Calculated properties

formula & system & functional & remark & doping reaction energy (reactants: H$_2$O and hexagonal La$_2$O$_3$, by-product: monoclinic ZrO$_2$) [eV per La] \\
\hline
freestanding ZrO$_2$ membrane with (001) faces and 6 cation layers, derived from the antipolar orthorhombic Pbca polymorph & indexed on a 10.1 × 5.3 × 5.1 Å cell, bare, doped with 1 La for Zr and 1 interstitial H per 53 Å² cell, dopants in the middle layers & one-shot HSE06 on r2SCAN+rVV10 orbitals and geometries & not checked against measurements; includes a rearrangement of a face & 0.399 \\